Formula  Symmetry  System  Functional  Remark  Result
α-cristobalite SiO2(101) with 4.9 single silanols per nm²  -  band of the rock of CH2 bonded to C and N (mixed with the rock of CH3 bonded to C; the highest in wavenumber of 3 such; 2 modes per cell) at the reacting site after the step O-H* + Hf(NEt2)4 → O-Hf(NEt2)3* + HNEt2, 1.6 nm² cell  r2SCAN+rVV10  such values missed their lab check in r2SCAN+rVV10; the product may have lower forms  harmonic freq. (intensity-weighted avg.) 1203 1/cm
(10-10) face of AlN whose topmost Al atoms each carry one OH and whose topmost N atoms each carry one H  -  band of the O-H stretch of weakly hydrogen-bonded OH bonded to Al (4 modes per cell) at the reacting site before the step O-H* + MoO2Cl2 → O-MoO2Cl* + HCl, slab model with a cell area of 0.9 nm²  rev-vdW-DF2  -  harmonic freq. (intensity-weighted avg.) 3619 1/cm
ZB AsGa  -  complex of a N-for-As substitution and the H interstitial, charge 0, C3v symmetry, local vibrational mode: the 2nd highest of 4, a bend or wag of H across its bond to N, 2-fold degenerate  r2SCAN meta-GGA  -  ν<sub>harm</sub> 966 1/cm; vibrational wavenumber in the harmonic approximation using a cell with 64 sites and a single k point 965 1/cm; ω<sub>harm</sub> (defect H → D) 705 1/cm; harmonic vibrational frequency with the defect's ¹⁴N replaced by ¹⁵N 964 1/cm
hydrogen-terminated silicon (100)-(2×1) with one hydrogen atom at each end of every dimer  -  band of the twist of CH2 bonded to C and N (mixed with the rock of CH3 bonded to C; wag of CH2 bonded to C and N; 6 modes per cell) at the reacting site after the step Si-H* + Hf(NEt2)4 → Si-Hf(NEt2)3* + HNEt2, slab model with a cell area of 1.2 nm²  rev-vdW-DF2  the product may have lower forms  harmonic freq. (intensity-weighted avg.) 1276 1/cm
β-Si3N4(0001) with 6.0 NH2 and 6.0 NH per nm²  -  band of the N-H stretch of hydrogen-bonded NH bonded to Mo and Si (one mode per cell) at the reacting site after the step N-H* + Mo(NtBu)2(NMe2)2 → N-Mo(NtBu)2(NMe2)* + HNMe2, 1.5 nm² cell  r2SCAN+rVV10  such values missed their lab check in r2SCAN+rVV10; the product may have lower forms  ν̃_harm 3341 1/cm; ν̃_harm with H replaced by ²H 2439 1/cm
3C-CSi  -  native C interstitial, 3C polytype, charge 0, D2d symmetry, local vibrational mode: the highest of 2, mainly a stretch of C-C  r2SCAN meta-GGA  the ground state's spin is unsure  ν<sub>harm</sub> 1432 1/cm; ω<sub>harm</sub> (¹²C → ¹³C at the defect's C) 1404 1/cm; harmonic frequency with one ¹²C atom 1.38 Å from the defect's C replaced by ¹³C 1404 1/cm
bare Ge(100), with buckled dimers (p(2×2))  -  band of the skeletal bend at N bonded to two C, Ge and Hf (mixed with the skeletal bend at Ge bonded to three Ge and N; rock of CH3 bonded to C; the highest in wavenumber of 3 such; one mode per cell) at the reacting site after the step Hf(NEtMe)4 → Hf(NEtMe)3* + NEtMe*, 1.3 nm² cell  r2SCAN+rVV10  the product may have lower forms  ν̃_harm 562 1/cm; ν̃_harm with H replaced by ²H 493 1/cm
Ru(0001), with a quarter layer of O in hcp hollows (2×2)  -  band of the umbrella of CH3 bonded to Al (one mode per cell) at the reacting site after the step AlMe3 → AlMe2* + Me*, 1.0 nm² cell  r2SCAN+rVV10  such values missed their lab check in r2SCAN+rVV10; the product may have lower forms  ν̃_harm 1197 1/cm; ν̃_harm with H replaced by ²H 941 1/cm
W(110)-(2×1)-O with O in threefold hollows at half-monolayer coverage  -  band of the C-H stretch of CH3 bonded to N (the lower in wavenumber of 2 such; one mode per cell) at the reacting site after the step SiMe3(NMe2) → SiMe3* + NMe2*, slab model with a cell area of 1.1 nm²  DFT (PBEsol)  such values missed their lab check in r2SCAN+rVV10; the product may have lower forms  ν̃_harm 2650 1/cm
MgO(111) bearing 13.1 bridging OH per nm²  -  band of the O-H stretch of OH bonded to three Mg (2 modes per cell) at the reacting site after the step O-H* + Hf(NMe2)4 → O-Hf(NMe2)3* + HNMe2, slab model with a cell area of 0.9 nm²  r2SCAN+rVV10  such values missed their lab check in r2SCAN+rVV10; the product may have lower forms  harmonic freq. (intensity-weighted avg.) 3863 1/cm; band position with Morse anharmonic correction 3675 1/cm; ν̃_harm with H replaced by ²H 2813 1/cm
a-InGaZnO<sub>4</sub> surface at a coverage of 6.9 OH/nm²  -  band of the bend of OH bonded to two Zn (the lower in wavenumber of 2 such; one mode per cell) at the reacting site before the step O-H* + O-SiH2(NHtBu)* → (O)2SiH2* + tBuNH2 (earlier: SiH2(NHtBu)2 binds at O-H and loses NHtBu as tBuNH2), slab model with a cell area of 1.2 nm²  DFT (PBEsol)  such values missed their lab check in r2SCAN+rVV10; one small patch, and a learned potential made the glass; less sure, as it couples to atoms that were held  ν̃_harm 747 1/cm
hydroxyl-terminated α-Al<sub>2</sub>O<sub>3</sub>(0001) (15.3 μ-OH/nm²)  -  band of the O-H stretch of hydrogen-bonded OH bonded to two Al (one mode per cell) at the reacting site after the step O-H* + Ru(EtCp)2 → O-Ru(EtCp)* + EtCpH, slab model with a cell area of 1.4 nm²  rev-vdW-DF2  such values missed their lab check in r2SCAN+rVV10; the product may have lower forms  ν̃_harm 3603 1/cm
bare Mo(110)  -  band of the C-H stretch of CH3 bonded to three Mo (the higher in wavenumber of 2 such; one mode per cell) at the reacting site after the step Pt(MeCp)Me3 → Pt(MeCp)Me2* + Me*, 1.1 nm² cell  r2SCAN+rVV10  such values missed their lab check in r2SCAN+rVV10; other bonds also changed, which the equation doesn't show; the product may have lower forms  ν̃_harm 2952 1/cm; band position with Morse anharmonic correction 2803 1/cm; ν̃_harm with H replaced by ²H 2169 1/cm
hydroxylated m-HfO<sub>2</sub>(001) (7.6 μ-OH per nm²)  -  loss peak (mostly the O-H stretch of hydrogen-bonded OH bonded to two Hf; the 3rd highest in wavenumber of 3 such) in the infrared difference spectrum (after less before, reacting groups only, field normal to the surface, 20 cm-1 line width) of the step O-H* + (O)2HfCl2* → (O)3HfCl* + HCl (earlier: HfCl4 binds at O-H and loses Cl as HCl, then the grafted group loses Cl as HCl to another O-H; one surface proton had also moved), slab model with a cell area of 1.1 nm²  r2SCAN+rVV10  such values missed their lab check in r2SCAN+rVV10; the product may have lower forms  ν̃_harm 3028 1/cm
tetragonal O<sub>3</sub>SrTi  -  complex of a Mg-for-Ti substitution and the H interstitial, charge -1, Cs symmetry, local vibrational mode: the 3rd highest of 3, a bend or wag of H across its bond to O  r2SCAN meta-GGA  the perfect host has unstable modes in r2SCAN  ν<sub>harm</sub> 972 1/cm
adsorbate-free Rh(111)  -  band of the C-H stretch of CH3 bonded to two Rh (the lower in wavenumber of 2 such; one mode per cell) at the reacting site after the step AlMe3 → AlMe2* + Me*, slab model with a cell area of 1.0 nm²  r2SCAN+rVV10  such values missed their lab check in r2SCAN+rVV10; the product may have lower forms  ν̃_harm 2281 1/cm; band position with Morse anharmonic correction 2145 1/cm; ν̃_harm with H replaced by ²H 1666 1/cm
ZnTe  F-43m  P on Te's site next to a vacancy of Te, charge +1, Cs symmetry, local vibrational mode: the 3rd highest of 4, mainly a stretch of Zn-P  HSE06 at r2SCAN's lattice  -  vibrational wavenumber in the harmonic approximation using a cell with 64 sites and a single k point 320 1/cm